Within DFT (r2SCAN), Hf3TaGa2 (Fmm2, no. 42) is found to have an occupation n_5d per Hf atom of 3.0, an EF-referenced center of mass of the occupied Hf 5d partial DOS of -1.44 eV, an occupation n_5d per Ta atom of 3.9, an EF-referenced center of mass of the occupied Ta 5d partial DOS of -1.31 eV, an occupation n_4s per Ga atom of 1.0 and an EF-referenced center of mass of the occupied Ga 4s partial DOS of -6.76 eV.

Na4UTe5 (I4/m, no. 87) was studied in r2SCAN+rVV10, where its Fermi-level DOS projected onto U 6d orbitals (per eV per U atom) equals 0.028, its Fermi-level DOS projected onto U 5f orbitals (per eV per U atom) equals 0.16, its Fermi-level DOS projected onto Te 5s orbitals (per eV per Te atom) equals 0.001 and its Fermi-level DOS projected onto Te 5p orbitals (per eV per Te atom) equals 0.87.